Calculated properties

crystal & symmetry & theory & V/N [Å3/atom] \\
\hline
Zr2Rh & I4/mcm & r2SCAN & 19.9 \\